Simulation summary

Compound & Symmetry & Functional & Energy per atom referenced to the C2/m structure [meV per atom] \\
\hline
In$_2$S$_3$ (indium sulphide) & R-3c & r2SCAN meta-GGA & -10.78 \\